Computed values

* InGaZnO4 (amorphous, low density, 4.75 g/cm³), O atom (bonded to 1 In, 1 Ga and 1 Zn; 3.54 Å from the defect) at interstitial H (charge -1; as H on metal; nearest metals Ga at 1.6 Å, Zn at 2.1 Å, Ga at 3.2 Å, Zn at 3.4 Å and In at 3.7 Å): HSE06 on r2SCAN geometries (remark: such values missed their lab check; a learned potential made the glass; usually not the lowest form at this charge) electric quadrupole coupling constant C_Q of the O-17 nucleus 4.81 MHz